{"compound": "RuCoPdNi", "space_group": "Pmmm", "system": "(001) biaxial strain, ε = +3%", "method": "DFT (PBE)", "lattice constant a [Å]": 3.644, "lattice constant b [Å]": 3.888, "lattice constant c [Å]": 3.773, "density [g/cm³]": 10.10, "mean distance to the nearest neighbour [Å]": 2.622, "shortest distance from Ni to its first shell of neighbours [Å]": 2.622}